DFT results

According to r²SCAN shifted to the HSE06 gap, Cs2MnH6 (P63mc) has a refractive index at 589 nm (across c) of 1.81 and a refractive index at 589 nm (along c) of 1.79.
At the r²SCAN+U shifted to the HSE06 gap level, F6 Sn1 Tl1 V1 (P1, #1) shows a refractive index at 589 nm (at 25° from a) of 1.70, a refractive index at 589 nm (at 60° from b) of 1.73 and a refractive index at 589 nm (at 28° from c) of 1.76.
At the r²SCAN shifted to the HSE06 gap level, Li7 O6 Os1 (P1, #1) shows a refractive index at 589 nm (at 18° from b) of 1.98, a refractive index at 589 nm (at 17° from c) of 2.01 and a refractive index at 589 nm (at 46° from a) of 2.06.
At the r²SCAN shifted to the HSE06 gap with spin–orbit coupling level, Au1 Cs1 (Cmcm, #63) shows a refractive index at 589 nm (along a) of 2.51, a refractive index at 589 nm (along b) of 2.62 and a refractive index at 589 nm (along c) of 3.62.
According to r²SCAN shifted to the HSE06 gap, As2 O6 Sr1 (C2/c, #15) has a refractive index at 589 nm (at 65° from c) of 1.76, a refractive index at 589 nm (along b) of 1.82 and a refractive index at 589 nm (at 23° from a) of 1.83.
According to r²SCAN shifted to the HSE06 gap, Ac2 Cl2 O7 Ta2 (C2/m, #12) has a refractive index at 589 nm (at 3° from c) of 2.07, a refractive index at 589 nm (nearly perpendicular to the bc plane) of 2.08 and a refractive index at 589 nm (along b) of 2.11.
At the r²SCAN+rVV10 shifted to the HSE06 gap level, C9H14GdN3O10 (P-1) shows a refractive index at 589 nm (at 35° from a) of 1.58, a refractive index at 589 nm (at 49° from b) of 1.65 and a refractive index at 589 nm (at 40° from c) of 1.72.
According to r²SCAN+rVV10 shifted to the HSE06 gap, Au1 Ba1 Bi1 Se3 (P2_1/m, #11) has a refractive index at 589 nm (along b) of 3.45, a refractive index at 589 nm (nearly perpendicular to the ab plane) of 3.51 and a refractive index at 589 nm (at 8° from a) of 3.61.
According to r²SCAN shifted to the HSE06 gap, Eu1 O12 P4 Rb1 (P2_1/c, #14) has a refractive index at 589 nm (at 61° from a) of 1.57, a refractive index at 589 nm (at 26° from c) of 1.60 and a refractive index at 589 nm (along b) of 1.60.
At the r²SCAN+U shifted to the HSE06 gap level, Ge1 O4 U1 (I4_1/amd, #141) shows a refractive index at 589 nm (across c) of 1.95 and a refractive index at 589 nm (along c) of 1.99.
According to r²SCAN shifted to the HSE06 gap, Ba1 Gd1 Li1 O3 (Cmcm, #63) has a refractive index at 589 nm (along a) of 1.99, a refractive index at 589 nm (along b) of 1.94 and a refractive index at 589 nm (along c) of 1.94.
According to r²SCAN shifted to the HSE06 gap, Bi1 Ce1 F2 Se2 (R-3m, #166) has a refractive index at 589 nm (across c) of 2.70 and a refractive index at 589 nm (along c) of 2.77.
According to r²SCAN+U shifted to the HSE06 gap, Fe1 O5 Se2 (Pbcn, #60) has a refractive index at 589 nm (along a) of 2.08, a refractive index at 589 nm (along b) of 2.12 and a refractive index at 589 nm (along c) of 2.00.
At the r²SCAN+U shifted to the HSE06 gap level, Ac1 O8 Sr3 V2 (C2, #5) shows a refractive index at 589 nm (at 43° from a) of 1.47, a refractive index at 589 nm (at 44° from c) of 2.13 and a refractive index at 589 nm (along b) of 2.12.
At the r²SCAN+rVV10 shifted to the HSE06 gap level, C14H10ClN3Pt (C2/c) shows a refractive index at 589 nm (at 39° from c) of 1.66, a refractive index at 589 nm (along b) of 2.29 and a refractive index at 589 nm (at 29° from a) of 2.69.
According to r²SCAN shifted to the HSE06 gap, Rb2MgHF3 (Immm) has a refractive index at 589 nm (along a) of 1.52, a refractive index at 589 nm (along b) of 1.51 and a refractive index at 589 nm (along c) of 1.51.